PBE gives Cd1 Hg1 Se1 Te1 in R3m a density of 6.444 g/cm³, a mean distance to the nearest neighbour of 2.739 Å, a lattice constant a of 4.564 Å, a lattice constant c of 22.26 Å and a shortest distance from Hg to another atom of 2.766 Å. PBE predicts that Ba1 S6 Sr1 Ti2 in P4/mmm has a density of 3.833 g/cm³, a mean distance to the nearest neighbour of 2.595 Å, a lattice constant a of 4.811 Å, a lattice constant c of 9.602 Å and a mean distance from the S site to its 2 nearest neighbours of 2.404 Å. PBEsol gives Li1 O3 V1 in R-3 a density of 3.659 g/cm³, a mean distance to the nearest neighbour of 1.792 Å, a lattice constant a of 4.884 Å, a lattice constant c of 13.96 Å and a mean distance from the V site to its 6 nearest neighbours of 1.903 Å. In the lab, Li1 O3 V1 (monoclinic, C2/c) shows a density of 3.0005 g/cm³. PBEsol predicts that In2 S4 Zn1 in I-4 has a density of 4.301 g/cm³, a mean distance to the nearest neighbour of 2.374 Å, a lattice constant a of 5.434 Å, a lattice constant c of 11.07 Å and a mean distance from the S site to its 3 nearest neighbours of 2.426 Å. Experimentally, In2 S4 Zn1 ((III)a layered polytype, R3m) has a density of 4.42 g/cm³. PBEsol predicts that Al1 Ga1 O6 Sc2 in Cm has a density of 4.442 g/cm³, a mean distance to the nearest neighbour of 1.909 Å, a lattice constant a of 11.70 Å, a lattice constant b of 3.115 Å, a lattice constant c of 5.818 Å and a β of the conventional cell of 94.66 °. PBEsol gives AuCuO in Cmme a density of 10.34 g/cm³, a mean distance to the nearest neighbour of 1.902 Å, a lattice constant a of 6.126 Å, a lattice constant b of 6.808 Å, a lattice constant c of 4.260 Å and a mean distance from the Au site to its 2 nearest neighbours of 2.038 Å. PBEsol gives Ca1 Ga2 O6 Zr1 in R32 a density of 5.692 g/cm³, a mean distance to the nearest neighbour of 1.992 Å, a lattice constant a of 5.379 Å, a lattice constant c of 12.81 Å and a mean distance from the Ca site to its 3 nearest neighbours of 2.223 Å. PBE+D3(BJ) predicts that WSTe in P-6m2 has a density of 9.259 g/cm³, a mean distance to the nearest neighbour of 2.572 Å, a lattice constant a of 3.312 Å, a lattice constant c of 12.97 Å and a mean distance from the W site to its 6 nearest neighbours of 2.572 Å.